Calculations on hexagonal ordered Mg₀.₅Zn₀.₅O (P6̄m2) (under uniaxial strain of +0.8% in the [0001] direction) with revPBE+D3(BJ) (remark: without LO-TO splitting) yield a highest Γ-point phonon frequency of 526 1/cm.

Calculations on LiZnP (F-43m) (+0.5% uniaxial strain along [001]) with PBEsol yield a strain energy Es of 0.040 meV/atom.

Calculations on a two-dimensional (2D) nanosheet of TiMoTe₄ (using the WMoTe₄ cell parameters) with PBEsol yield a D(E) averaged from about 0.2 eV below to about 0.2 eV above EF of 0.812 states/eV per atom.

Calculations on tetragonal NbZr₂SiO₈ (I4̄) with r2SCAN (remark: doubtful: it includes the strain energy of another functional's geometry) yield an E_f of -3.3 eV per atom.

Calculations on WVS2Te2 (P-6m2) (on the lattice of WMoS2Te2) with r2SCAN yield a net magnetization of 0.2 μ_B/atom.

In experiments on Sn3N4 (γ, spinel, Fd-3m), the shear modulus is 64 GPa (nanoindentation). Calculations on cubic Sn₃N₄ (tin nitride) (I4̄3d) with PBE yield a modulus of rigidity (Hill average) of 43.66 GPa, a Hill-averaged Young's modulus of 111.2 GPa, a C11 of 107.8 GPa, a C12 of 68.53 GPa and a C44 of 73.94 GPa.

Calculations on trigonal VReS₄ (P3̄m1) with PBE yield a net magnetization of 0.1 μ_B/atom.

As measured, BN (F-43m) has a band gap of 6.0 eV (cubic, uncertainty 0.5 eV, X-ray emission spectra). Calculations on BN (F-43m) with PW91 yield a theoretical band gap of 4.5 eV.

Calculations on Y2ScInN4 (P2/m) (-0.8% biaxial strain in the (001) plane) with PBE yield a directionally averaged hole effective mass (harmonic mean) of 0.438 m0.

Calculations on anatase (titanium dioxide) (+2% (001) biaxial strain) with PBEsol yield a strain energy Es of 7.918 meV/atom and an average of the two in-plane principal stresses (tension taken as positive) of 5.822 GPa.

With Stillinger-Weber (force field), we obtain for monoclinic Cd₄SeSTe₂ (Pm) (-2.4% (001) biaxial strain) a strain energy Es of 10.13 meV/atom and an average of the two in-plane principal stresses (tension taken as positive) of -2.293 GPa.

Calculations on Al2B2N3P (P3m1) with PBE+D3(BJ) yield a D(E) averaged from about 0.2 eV below to about 0.2 eV above EF of 0.223 states/eV per atom.

With PBE0@PBE, we obtain for orthorhombic Mg₃Cd₂Zn₃Se₈ (Cmm2) a theoretical Eg^dir of 3.115 eV.

Calculations on Co2HfSi2 (I4/mmm) (at 12 GPa) with LDA (VWN) yield a D(E) averaged from about 0.2 eV below to about 0.2 eV above EF of 0.477 states/eV per atom.

With PBE, we obtain for alpha-sodium disulfide (+1.6% (0001) biaxial strain) an out-of-plane strain normal to (0001) of -0.497 %.

With PET-MAD-S 1.6 (machine-learned potential), we obtain for rock-salt indium arsenide (Fm3̄m) (uniaxial strain ∥ [110]: +1.6%, transverse dimensions constant) a strain energy Es of 1.710 meV/atom and a σ (uniaxial, tension positive) of 1.507 GPa.

Calculations on tetragonal ordered Sn₀.₅Ge₀.₅Te (P4/mmm) with PET-OMAD-S (machine-learned potential) yield a volume of 28 Å^3/atom.

With PET-OMat-S (machine-learned potential), we obtain for monoclinic TaSbO₅ (Pm) a modulus of rigidity (Hill average) of 65.05 GPa, a Hill-averaged Young's modulus of 173.9 GPa, a Hill-averaged Poisson ratio of 0.337, a polycrystalline longitudinal elastic wave velocity vl of 6.412 km/s, a polycrystalline transverse sound velocity of 3.182 km/s and a Debye temperature from elastic wave velocities of 439.8 K.

Calculations on GeTi3O8 (P312) (-3% uniaxial strain along [0001]) with r2SCAN yield a softest optical mode frequency at q = 0 (negative if unstable) of -63.21 1/cm.

Calculations on B2 AgGd (Pm-3m) with PBEsol yield an average band velocity magnitude at EF of 4.222 10⁵ m/s and a largest local magnetic moment (spin contribution) of 7.022 Bohr magnetons.

Calculations on rhombohedral Mg₂SiGeO₆ (R3) (+1.5% equibiaxial strain in (0001), other strain components zero) with LDA yield a softest optical mode frequency at q = 0 (negative if unstable) of 241.9 1/cm, a one-third of the trace of the high-frequency dielectric tensor of 3.406, a direction-averaged n(0) of 1.846 and a ne − no of -0.088.

In the lab, Cu (Fm-3m) shows a density of 8.93 g/cm³ (wire) and a = 3.615 Å (polycrystal, electropolished, commercial-purity copper M1, X-ray diffraction). With PBEsol, we obtain for fcc copper a volumetric mass density of 9.302 g/cc, an average nearest-neighbor distance of 2.522 Å, a lattice parameter along the a axis of 3.567 Å and a mean bond length between the Cu site and its 12 nearest neighbours of 2.522 Å.

With PBEsol, we obtain for tetragonal MnCoAl₂ (P4/mmm) a net magnetization of 0.5 μ_B/atom.

With PET-OMAD-S (machine-learned potential), we obtain for hexagonal ordered Zr₀.₅Ti₀.₅N (P6̄m2) (+1.5% equibiaxial strain in (0001), other strain components zero) a strain energy Es of 8.438 meV/atom and an average of the two in-plane principal stresses (tension taken as positive) of 8.318 GPa.